HfCu4Zn4(100) (space group I4/mmm, No. 139), 8.4 Å thick by DFT-PBEsol => E_vac − EF 4.63 eV